Computed values

PBEsol on HSE06 geometries gives the Fᵢ-V_{Ge} complex in diamond-cubic Ge in #227 (at the measured lattice, charge -2, spin 1/2, about C1 symmetry) (remark: probably depends on the cell's size; sensitive to the k-mesh) a combined contribution of all fluorine atoms to the net spin magnetisation of 0.02 electrons and a combined contribution of all germanium atoms to the net spin magnetisation of 0.98 electrons.